crystal  symmetry  method  result
Ru2NiAl3 intermetallic  P4/mmm  WC  volume 12.9 Å³/atom
PbSi5 (lead silicide)  Imm2  r²SCAN  bulk modulus 79 GPa